Simulation summary

When Cl on O's site next to Y on Al's site in α-Al2O3 (space group R-3c) (charge 0, spin 1/2, about C1 symmetry, nucleus: O with 4 Al at 1.86 to 1.99 Å, 3.13 Å from the atom with the most spin) is calculated with r2SCAN on HSE06 geometries (remark: this charge is never the stable one; in a test radical the isotropic part was over 25% off the all-electron value), the ¹⁷O isotropic hyperfine coupling constant is -62.0 MHz and the anisotropic ¹⁷O hyperfine coupling constant b (A∥ = a + 2b) is -2.28 MHz.

We ran r2SCAN on HSE06 geometries on C_O-Ti_Hf in ordered Hf0.5Zr0.5O2 (space group Pc) (polar orthorhombic phase, Hf and Zr in alternate (001) planes, charge +1, spin 1/2, on the O site with 2 Hf and 1 Zr at a mean 2.11 Å, about C1 symmetry, nucleus: O with 1 C at 1.38 Å, 1 Ti at 1.98 Å and 1 Zr at 2.27 Å, 1.38 Å from the atom with the most spin) (remark: this charge is never the stable one; in a test radical the isotropic part was over 25% off the all-electron value) and found that its ¹⁷O isotropic hyperfine coupling constant is -27.9 MHz and its anisotropic ¹⁷O hyperfine coupling constant b (A∥ = a + 2b) is -24.6 MHz.

When Al_Hf-Li_i in baddeleyite-type HfO2 (charge +1, spin 1/2, about C1 symmetry, nucleus: O with 1 Al at 1.90 Å, 1 Li at 2.08 Å and 2 Hf at 2.08 to 2.17 Å, 2.63 Å from the atom with the most spin) is calculated with PBEsol on HSE06 geometries, the ¹⁷O isotropic hyperfine coupling constant is -2.39 MHz, the anisotropic ¹⁷O hyperfine coupling constant b (A∥ = a + 2b) is -4.36 MHz, the nuclear quadrupole coupling constant of ¹⁷O is 1.18 MHz and the local spin population from Voronoi analysis is 0.027 electrons.

When C_O-Mg_Zr in monoclinic ZrO2 (space group P2_1/c) (charge +1, spin 1/2, on the O site with 3 Zr at a mean 2.09 Å, about C1 symmetry, nucleus: O with 1 C at 1.40 Å and 2 Zr at 2.12 to 2.17 Å, 1.4 Å from the atom with the most spin) is calculated with HSE06 (remark: this charge is never the stable one), the ¹⁷O isotropic hyperfine coupling constant is -7.36 MHz, the anisotropic ¹⁷O hyperfine coupling constant b (A∥ = a + 2b) is -14.5 MHz, the nuclear quadrupole coupling constant of ¹⁷O is -6.27 MHz, the η_Q is 0.53, the local spin population from Voronoi analysis is 0.089 electrons and the site-projected net spin of s character (PAW sphere) is 0.001 electrons.

We ran HSE06 on interstitial H next to interstitial H in cubic Y2O3 (space group Ia-3) (charge +1, spin 1/2, about C1 symmetry, nucleus: O with 4 Y at 2.26 to 2.32 Å and 1 H at 2.43 Å, 2.43 Å from the atom with the most spin) (remark: this charge is never the stable one) and found that its ¹⁷O isotropic hyperfine coupling constant is -17.8 MHz, its anisotropic ¹⁷O hyperfine coupling constant b (A∥ = a + 2b) is -11.7 MHz, its nuclear quadrupole coupling constant of ¹⁷O is -1.27 MHz, its η_Q is 0.40, its local spin population from Voronoi analysis is 0.067 electrons and its site-projected net spin of s character (PAW sphere) is 0.003 electrons.

We ran PBEsol on HSE06 geometries on N on O's site next to Sn on Ga's site in β-Ga2O3 (space group C2/m) (charge +1, spin 1/2, on the Ga site with 6 O at a mean 2.00 Å and the O site with 3 Ga at a mean 1.87 Å, about Cs symmetry, nucleus: O with 3 Ga at 1.82 to 1.95 Å, 2.93 Å from the atom with the most spin, mean of 2 alike) and found that its ¹⁷O isotropic hyperfine coupling constant is -0.03 MHz, its anisotropic ¹⁷O hyperfine coupling constant b (A∥ = a + 2b) is -2.95 MHz, its nuclear quadrupole coupling constant of ¹⁷O is 5.16 MHz and its local spin population from Voronoi analysis is 0.016 electrons.

We ran DD-PBE0 on HSE06 geometries on Sn_Si-Na_i in low quartz (SiO2) (charge 0, spin 1/2, about C1 symmetry, nucleus: O with 1 Si at 1.59 Å, 1 Sn at 2.03 Å and 1 Na at 2.34 Å, 2.03 Å from the atom with the most spin) and found that its ¹⁷O isotropic hyperfine coupling constant is -12.5 MHz, its anisotropic ¹⁷O hyperfine coupling constant b (A∥ = a + 2b) is -3.36 MHz, its nuclear quadrupole coupling constant of ¹⁷O is -4.63 MHz and its local spin population from Voronoi analysis is 0.018 electrons.

When Os on Ge's site in rutile GeO2 (space group P42/mnm) (charge 0, spin 1, about D2h symmetry, nucleus: O with 3 Ge at 1.86 to 1.93 Å, 3.47 Å from the atom with the most spin, mean of 4 alike) is calculated with HSE06, the ¹⁷O isotropic hyperfine coupling constant is -1.39 MHz, the anisotropic ¹⁷O hyperfine coupling constant b (A∥ = a + 2b) is -0.30 MHz, the nuclear quadrupole coupling constant of ¹⁷O is 8.01 MHz, the η_Q is 0.03, the local spin population from Voronoi analysis is 0.001 electrons and the site-projected net spin of p character (PAW sphere) is 0.001 electrons.